According to HSE06, a defect pair of a vacant oxygen site and a vacant oxygen site in orthorhombic hafnium oxide (space group Pca21, orthorhombic) (in its lowest form at each charge) (remark: not checked against measurements) has a slope of the formation energy with tensile biaxial strain in the (001) plane (charge -4, Fermi level at the valence band top) of -15 meV/% and a slope of the formation energy with tensile strain under uniaxial stress along [100] (charge -4, Fermi level at the valence band top) of 117 meV/%.